* amorphous SiO2 surface at a coverage of 4.1 OH per nm², surface O atom (bonded to H and Si, and to Hf of the adsorbate; 0.3 Å below the adsorbate-free surface's top heavy atom) beside the adsorbed product of the step (O)2HfCl2* + H2O → (O)2HfCl(OH)* + HCl (earlier: HfCl4 binds at O-H and loses Cl as HCl, then the grafted group loses Cl as HCl to another O-H), adsorbed at a surface density of 0.69 × 10¹⁴ per cm²: r2SCAN+rVV10 (remark: one small patch, and a learned potential made the glass; the surface is metastable, as it has a lower form; the product may have lower forms) bond length d(O-H) 0.97 Å, bond length d(O-Si) 1.68 Å, O–Hf(ads) bond length 2.41 Å
* amorphous Al2O3 surface at a coverage of 7.2 OH per nm², surface O atom (bonded to H and Al, and to Zn of the adsorbate; 0.2 Å below the adsorbate-free surface's top heavy atom) beside reacted ZnEt2 (split into C2H5Zn (on O) and C2H5 (on Al)), adsorbed at a surface density of 0.45 × 10¹⁴ per cm²: r2SCAN+rVV10 (remark: one small patch, and a learned potential made the glass; the surface is metastable, as it has a lower form; other products may be lower) bond length d(O-H) 0.96 Å, bond length d(O-Al) 1.74 Å, O–Zn(ads) bond length 2.21 Å
* hydroxylated monoclinic HfO2(-111) surface (2.3 terminal OH/nm², 2.3 bridging OH/nm²), surface O atom (bonded to H and Hf, and to Hf of the adsorbate; 0.1 Å above the adsorbate-free surface's top heavy atom) beside the adsorbed product of the step O-H* + HfCl4 → O-HfCl3* + HCl, adsorbed at a surface density of 0.76 × 10¹⁴ per cm²: r2SCAN+rVV10 (remark: the product may have lower forms) bond length d(O-H) 0.96 Å, bond length d(O-Hf) 2.15 Å, O–Hf(ads) bond length 2.05 Å